Calculated properties

r2SCAN gives TiTaFe2Ir2Al2 (space group P-4m2) a quadrupole coupling size (Ir) of 32.2 MHz and a highest NQR line (Ir) of 17.8 MHz. r2SCAN predicts that PbPu(HF2)2F4 (space group C2/m) has a computed band gap with spin-orbit coupling of 1.38 eV. r2SCAN+rVV10 with HSE06 band edges predicts that the InP(100) (F-43m)/FeSe2(101) (Pnnm) interface has a valence offset (film less substrate) of -0.26 eV and a conduction offset (film less substrate) of -0.43 eV. r2SCAN predicts that the 197Au Mössbauer resonance in Rb2K6Au2O (space group P-31m) has a quadrupole splitting (Au) of -0.57 mm/s, a field gradient Vzz (Au) of -5.39 ×10²¹ V/m² and a field gradient's asymmetry (Au) of 0.00. r2SCAN+rVV10 with HSE06 band edges predicts that Fm-3m PbS(100) on Fd-3m Si(100) (remark: this method missed its lab check) has a conduction offset (film less substrate) of -0.62 eV. r2SCAN+U+rVV10 shifted to the HSE06 gap gives Ni(SO4)2 (space group C2/m) a direct absorption at 589 nm of 34 per μm. r2SCAN gives CrCo (space group Pm-3m) an energy above hull of 179 meV/atom, a cohesive energy of 3.93 eV/atom, a states at Fermi level of 0.60 per eV per atom, an unenhanced Sommerfeld coefficient of 2.84 mJ/(mol K²) and a density of 8.09 g/cm³. r2SCAN gives the 193Ir Mössbauer resonance in Ni6IrPd (space group P4/mmm) a quadrupole splitting (Ir) of -0.25 mm/s, a field gradient Vzz (Ir) of -1.62 ×10²¹ V/m² and a field gradient's asymmetry (Ir) of 0.00. r2SCAN + SOC predicts that Zr2CrZn (space group P4/mmm) has an orbital moments (spins along c, Zr) of -0.016 μB and an orbital moments (spins along a, Zr) of -0.013 μB. r2SCAN gives BaMg2AgAu (space group I4mm) a quadrupole coupling size (Au) of 160 MHz and a highest NQR line (Au) of 79.8 MHz. HSE06 predicts that Mo substituting for In (MoIn) in melt-quenched amorphous InGaZnO4 (remark: this method missed its lab check; a learned potential made the glass) has a standard deviation over sites of the vertical level above valence band (charge +2 to +3) of 0.32 eV, a standard deviation over sites of the vertical level above valence band (charge +1 to +2) of 0.41 eV and a standard deviation over sites of the vertical level above valence band (charge 0 to +1) of 0.29 eV. r2SCAN predicts that RbZn(HSeO3)2Cl (space group P2/c) (evaluated at temperature T = 300 K) has a median speed (heat carriers along the worst direction) of 1.1 km/s and a median lifetime (heat carriers along the worst direction) of 8.7 ps. r2SCAN predicts that PdPt2Cu2 (space group Cmmm) has a field gradient Vzz (Pd) of 0.76 ×10²¹ V/m², a field gradient Vzz (Pt) of 4.50 ×10²¹ V/m² and a field gradient's asymmetry (Pt) of 0.13. r2SCAN predicts that LaAu2Al (space group Pnma) has a quadrupole coupling size (Au) of 260 MHz and a highest NQR line (Au) of 141 MHz. r2SCAN predicts that Nb2Fe3Pt (space group P63/mmc) has a field gradient Vzz (Pt) of 4.15 ×10²¹ V/m² and a field gradient's asymmetry (Pt) of 0.00. r2SCAN + SOC gives Sr5Si2N6 (space group C2/c) a undoped carriers of each sign (900 K) of 1.1e+15 per cm³. r2SCAN + SOC gives ScNiRu2C (space group P4/mmm) a magnetic anisotropy constant of 0.0057 MJ/m³ and a magnetic anisotropy energy of 0.0008 meV per magnetic atom. r2SCAN with HSE06 band edges predicts that interstitial tungsten in monoclinic ZrO2 (space group P21/c) (at the chemical potential limit most favorable to the defect) (remark: further charges may be stable) has a formation energy with Fermi level at valence band top (charge 0) of 6.72 eV. r2SCAN + SOC predicts that AcMnO2S (space group Cmcm) has an orbital moments (spins along [−0.05 1 0], Mn) of -0.018 μB and an orbital moments (spins along [1 0.01 0], Mn) of 0.000 μB. r2SCAN+rVV10 with HSE06 band edges gives F on Se's site in Ge4TeSe3 (space group R3m) (in the growth that favours it most) (remark: further charges may be stable) a formation energy with Fermi level in mid gap of 1.66 eV. r2SCAN with HSE06 band edges predicts that a substitutional fluorine impurity at the oxygen site in orthorhombic Y2W3O12 (space group Pbcn) (on the 8d position, fractional coordinates 0.24, 0.18, 0.48) has a transition level below conduction band (0/-1) of 0.79 eV. r2SCAN gives a neutral germanium vacancy defect in Cu2BeGeS4 (space group I-42m) (Ge-rich) (remark: ends as Be on Ge's site beside a vacancy of Be) a defect formation energy of 1.93 eV. r2SCAN + SOC gives BaAcCrO4 (space group I4mm) a magnetic anisotropy constant of -0.061 MJ/m³ and a magnetic anisotropy energy of -0.039 meV per magnetic atom. r2SCAN + SOC predicts that Cs2MnTe2 (space group Ibam) has an orbital moments (spins along a, Mn) of 0.032 μB and an orbital moments (spins along b, Mn) of 0.031 μB. r2SCAN predicts that Ca6Si2N (space group Fm-3m) has a net moment of 0.00 μB/atom. r2SCAN predicts that Mn2CrSe3S (space group Cm) has a rms displacement along one axis at 0 K (Mn) of 0.049 Å, a rms displacement along one axis at 0 K (Cr) of 0.044 Å, a rms displacement along one axis at 0 K (Se) of 0.042 Å and a rms displacement along one axis at 0 K (S) of 0.052 Å. r2SCAN+rVV10 predicts that SiH (space group P-3m1) (evaluated at temperature T = 300 K) has a lattice thermal conductivity (c) of 4.0 W/(m K). r2SCAN predicts that Na5Sr3 (space group P4/mmm) has an electrons outside the atoms per formula unit of 0.23. r2SCAN gives Li2IrPdN (space group P4/mmm) a field gradient's asymmetry (Li) of 0.38, a field gradient Vzz (Ir) of -35.4 ×10²¹ V/m² and a field gradient's asymmetry (Ir) of 0.00. r2SCAN with HSE06 band edges predicts that Si on V's site in brannerite-type ZnV2O6 (space group C2/m) has a transition level above valence band (0/-1) of 1.29 eV and a transition level below conduction band (0/-1) of 2.52 eV. PBE0 gives δ-Er2S3 (space group P21/m) an energy of formation of -2.31 eV/atom. r2SCAN gives the 197Au Mössbauer resonance in Ca2RhAu (space group P4/mmm) a quadrupole splitting (Au) of 1.01 mm/s, a field gradient Vzz (Au) of 9.52 ×10²¹ V/m² and a field gradient's asymmetry (Au) of 0.00.